[HISS] interstitial H in amorphous In-Si oxide (In:Si = 14:1) (remark: a learned potential made the glass; not checked against measurements; in r2SCAN it would probably ionise first at some sites): standard deviation over sites of the lowest single-hop barrier (charge -1, H moves among the metals) = 0.34 eV